Simulation summary

When an In atom (bonded to 6 O; to 5 O without the defect; 3.69 Å from the defect) at an O vacancy holding one H (charge +1; as H on metal; the missing O was bonded to 3 In and 1 Ga; nearest metals Ga at 1.7 Å, In at 2.4 Å, In at 2.4 Å, In at 2.8 Å and Zn at 3.5 Å) in amorphous indium gallium zinc oxide with an atomic ratio of In:Ga:Zn = 5:1:6 is calculated with DFT-r2SCAN (remark: not checked against measurements; a learned potential made the glass; without the cell's charged background, about 0.2 eV higher per unit of positive charge; with the core hole its sign may differ), the initial-state In 1s binding-energy shift (relative to its element's mean in the defect-free film) is -0.15 eV and the initial-state In 1s binding-energy shift (relative to the same atom without the defect) is 0.01 eV.